DFT results

| Formula | Space group | System | Method | Remark | Result |
|---|---|---|---|---|---|
| CHf2NTi | R3m | - | r²SCAN | - | density of states N(E) averaged over approximately EF ± 0.2 eV 0.611 states/eV per atom; intraband plasma frequency ωp (isotropic average) 3.120 eV; ab-plane unscreened plasma frequency 3.195 eV; c-axis Drude plasma frequency 2.964 eV; (ρλ)_avg over directions 15.53 10⁻¹⁶ Ω m²; product of resistivity and electron mean free path in the ab plane 15.16 10⁻¹⁶ Ω m² |
| Ta2ZnAl | Amm2 | +3% biaxial strain in the (001) plane | LDA (VWN) | - | density of states N(E) averaged over approximately EF ± 0.2 eV 0.502 states/eV per atom; average band velocity magnitude at EF 3.687 10⁵ m/s |
| ordered PbSbO2Br0.5Cl0.5 | Amm2 | - | r²SCAN | - | calculated bandgap 2.37 eV |
| Ta-Ni-Co compound TaNiCo | P63/mmc | with the lattice vectors of TaIrCo | MACE-MPA-0 (machine-learned potential) | without LO-TO splitting | highest optical phonon frequency at Γ 200 1/cm |